Calculated properties

crystal  space group  case  functional  remark  result
CuAuAgIn  P4₂/mmc  lattice parameters set to PdAuAgIn values  r2SCAN meta-GGA  -  electronic DOS in a window of about ±0.2 eV centered on the Fermi energy 0.302 states/eV per atom
CaAuPtGe2  I-4m2  -  optB86b-vdW  -  electronic DOS in a window of about ±0.2 eV centered on the Fermi energy 0.431 states/eV per atom
Hf₂TiC₃  I4/mmm  lattice parameters set to Hf₂ZrC₃ values  r²SCAN+SOC  -  electronic DOS in a window of about ±0.2 eV centered on the Fermi energy 0.128 states/eV per atom
AgCuSb  F-43m  -1.5% biaxial strain in the (001) plane  LAK  -  electronic DOS in a window of about ±0.2 eV centered on the Fermi energy 0.368 states/eV per atom; mean Fermi speed 9.212 10⁵ m/s; strain energy 1.578 meV/atom; average in-plane stress (tensile positive) -0.876 GPa
HfNbPtSe₆  P3m1  -  mBEEF  -  electronic DOS in a window of about ±0.2 eV centered on the Fermi energy 0.287 states/eV per atom
ordered Si₀.₅Ge₀.₅  P6₃/mmc  -  rSCAN  -  electronic DOS in a window of about ±0.2 eV centered on the Fermi energy 0.343 states/eV per atom; mean Fermi speed 11.64 10⁵ m/s; total energy per atom referenced to the zinc-blende (B3) structure 449.2 meV/atom
NbNi3  Pm-3m  -  SCAN  -  electronic DOS in a window of about ±0.2 eV centered on the Fermi energy 1.432 states/eV per atom; mean Fermi speed 1.666 10⁵ m/s; spin polarization P close to the Fermi level 62.41 %; highest spin moment of any atom 0.358 μ_B
In₄PNSb₂  Amm2  -  GGA-PBEsol  -  electronic DOS in a window of about ±0.2 eV centered on the Fermi energy 0.313 states/eV per atom; polycrystalline shear modulus in the Voigt-Reuss-Hill approximation 12.66 GPa; Young's modulus (Voigt–Reuss–Hill average) 35.37 GPa; polycrystalline Poisson's ratio ν (Hill average) 0.397; Vickers hardness (empirical model) 1.912 GPa; longitudinal acoustic velocity (polycrystalline average) 3.560 km s⁻¹
Zn3InAl  P63mc  -  SG4  doubtful: the k-mesh, or the interpolation on it, may be too coarse  electronic DOS in a window of about ±0.2 eV centered on the Fermi energy 0.353 states/eV per atom
TiPd5  Cmmm  -  r2SCAN meta-GGA  -  electronic DOS in a window of about ±0.2 eV centered on the Fermi energy 0.498 states/eV per atom
Co₄PtAl₅  P4/mmm  [110], [001] shear strain component = +3.38%  HSE06 hybrid DFT  -  electronic DOS in a window of about ±0.2 eV centered on the Fermi energy 0.129 states/eV per atom; strain energy 5.169 meV/atom; shear stress σ_s 4.224 GPa
TaNiCu₂  P4/mmm  lattice parameters set to TaNiAl₂ values  HSE06 hybrid DFT  -  electronic DOS in a window of about ±0.2 eV centered on the Fermi energy 0.635 states/eV per atom; mean Fermi speed 4.234 10⁵ m/s
Ba₂Au₃Ge  Pmm2  -  HSE06 hybrid DFT  -  electronic DOS in a window of about ±0.2 eV centered on the Fermi energy 0.348 states/eV per atom
IrPt₂  Immm  -  r²SCAN+rVV10  -  electronic DOS in a window of about ±0.2 eV centered on the Fermi energy 1.545 states/eV per atom; mean Fermi speed 3.898 10⁵ m/s
In₃BP₄  R3m  lattice parameters set to Ga₃BP₄ values  vdW-DF-cx  -  electronic DOS in a window of about ±0.2 eV centered on the Fermi energy 0.059 states/eV per atom
HfV3C4  Pmm2  -  r2SCAN meta-GGA  -  electronic DOS in a window of about ±0.2 eV centered on the Fermi energy 0.504 states/eV per atom